Simulation summary

- RbCl₂F in P4/mmm, no. 123: vdW-DF-C09 CBM effective mass 0.46 m_0
- Hg₄MgS₄Te in Imm2, no. 44: HISS calculated lowest direct bandgap 0.724 eV, harmonic average of the effective mass of holes over crystal directions 0.257 m_0
- V3Fe in Pm-3n: AM05 volume per atom 12.1 A^3/atom
- K₂HgSnSe₄ in I4̄2m, no. 121: HSE06 hybrid DFT (remark: without LO-TO splitting) highest-frequency Γ mode without LO–TO splitting 244 cm⁻¹
- CdPbAs₂ in P4̄m2, no. 115: DFT-LDA formation energy 0.07 eV atom⁻¹
- Hf₂ZrSeTe₅ in P3m1, no. 156, at a pressure of 8 GPa: r2SCAN+D3(BJ) frequency of the lowest Γ-point optical mode (negative values denote imaginary frequencies) 32.95 cm⁻¹
- Sn₄ZnTe₅ in I4, no. 79: GGA-PBEsol (remark: without LO-TO splitting) highest-frequency Γ mode without LO–TO splitting 130 cm⁻¹
- HfW₂N in Cmmm, no. 65: DFT-LDA density of states N(E) averaged over approximately E_F ± 0.2 eV 0.685 states/eV per atom, mean Fermi speed 3.718 10⁵ m/s
- LaO₂ in Amm2, no. 38: HSE06 hybrid DFT volume per atom 15.5 A^3/atom
- Ba₃HfTi₂O₉ in P3̄m1, no. 164: GGA-PBEsol (remark: doubtful) harmonic average of the effective mass of holes over crystal directions 1.185 m_0
- Na2Cd2F4BrCl in I4mm: vdW-DF3-opt2 volume per atom 20.0 A^3/atom
- SnSi3 in P-3m1: DFT-LDA volume per atom 22.8 A^3/atom
- KBr2 in R-3m: GGA-PBEsol ε(0) 10.8
- Mn₂Fe in C2/c, no. 15: PET-OMat-S (machine-learned potential) incompressibility 138 GPa
- RuW2C2N in Amm2: PBEsol+DMFT largest lasting magnetic moment of any d shell in the paramagnetic regime 0.098 μ_B, instantaneous d-shell moment (maximum over sites) 1.604 μ_B, mass enhancement m*/m 1.083
- W₂MoAl in P4₂/mmc, no. 131: HSE06 hybrid DFT (remark: doubtful: it includes the strain energy of another functional's geometry) formation energy -0.12 eV atom⁻¹
- TaNb₂VN₄ in Pmm2, no. 25: TM density of states N(E) averaged over approximately E_F ± 0.2 eV 0.082 states/eV per atom
- zinc-blende ZnS, (111) biaxial strain, ε = +1%: PBEsol+D3 strain energy 1.615 meV per atom, mean biaxial stress (tension positive) 1.666 GPa
- CaWS₄ in I4₁/a, no. 88: GGA-PBEsol volume per atom 23.3 A^3/atom
- Mo₂Ru₃Ni in P6̄m2, no. 187: GGA-PBEsol formation energy 0.10 eV atom⁻¹
- Ti₂SSeTe₂ in P3m1, no. 156: DFT-LDA calculated band gap 0.00 eV
- Cs₂KMoBrF₅ in I4mm, no. 107, (001) biaxial strain, ε = +3%: GAM volume per atom 25.9 A^3/atom
- lanthanum copper oxyselenide in P4/nmm, no. 129: DD-RSH-CAM+SOC calculated band gap 3.22 eV; vs experimental value: band gap = 2.8 eV (ZrCuSiAs type)
- SrSiF in R3̄m, no. 166: GGA-PBEsol (remark: doubtful) direction-averaged optical dielectric constant 8.811, n_∞ (orientational average) 2.968